Calculated properties

- Zn on Hf's site near the interface of amorphous HfO2 on amorphous InGaZn4O7, 1.7 Å into the amorphous HfO2 from interface 1, at a site bonded to 7 O: HSE (remark: one site in one model; the glass itself may hold the carrier; includes a wider rearrangement of the stack; this method missed its lab check; includes rebonding) vertical CTL (-1 → -2) referenced to the VBM of a-InGaZn4O7 2.24 eV, E_relax after vertical transition (-1 → -2) 1.40 eV, ΔQ between the relaxed geometries of charge states -1 and -2 12.5 amu^½ Å